Calculated properties

formula & case & functional & remark & enthalpy of mixing from the two-dimensional end members FeS and NiS of the same structure type [meV per atom] \\
\hline
Ni3FeS4 & atomically thin sheet & PET-OMat-S (machine-learned potential) & doubtful: the cell and its end members may not have kept one structure & -26.88 \\